Simulation summary

C1b MnRhSb | r2SCAN | DOS at the Fermi level 0.58 per eV per atom
Sc5Ni4Pd [P4/mmm] | r2SCAN | DOS at the Fermi level 0.64 per eV per atom
La4RuRh [P21/c] | r2SCAN | DOS at the Fermi level 0.69 per eV per atom
Ni4Pt4Cu5 [I4/m] | r2SCAN | DOS at the Fermi level 0.73 per eV per atom
Tb11In6Ge4 [I4/mmm] | r2SCAN | DOS at the Fermi level 0.40 per eV per atom
ScHf2P2 [P4/mbm] | r2SCAN | DOS at the Fermi level 0.39 per eV per atom
Nb6VCu [I4/mmm] | r2SCAN | DOS at the Fermi level 0.87 per eV per atom
BaY2AgAu2In3 [Amm2] | r2SCAN | DOS at the Fermi level 0.44 per eV per atom
Ca2NiSi [Amm2] | r2SCAN | DOS at the Fermi level 0.39 per eV per atom
Sc2RhSi3 [Cm] | r2SCAN | DOS at the Fermi level 0.57 per eV per atom
Zr3Te4 [P63/m] | r2SCAN+rVV10 | DOS at the Fermi level 0.29 per eV per atom
Ag2Mo3OSe6 [P-62m] | r2SCAN | DOS at the Fermi level 0.087 per eV per atom